1. Sr4Bi2O (#139): PBEsol (remark: without LO-TO splitting) top optical phonon 283 cm⁻¹
2. Na2ReCl6 (#225): PET-OMat-S (machine-learned potential) (remark: without LO-TO splitting) top optical phonon 349 cm⁻¹
3. SrAu5 (#191), +0.75% uniaxial strain parallel to [0001]: PET-OMat-S (machine-learned potential) (remark: without LO-TO splitting) top optical phonon 161 cm⁻¹
4. Rb2TaNbO6 (#6): MACE-MPA-0 (machine-learned potential) (remark: doubtful: it relaxed to a cell whose proportions differ from the given one's by over 8%; without LO-TO splitting) top optical phonon 840 cm⁻¹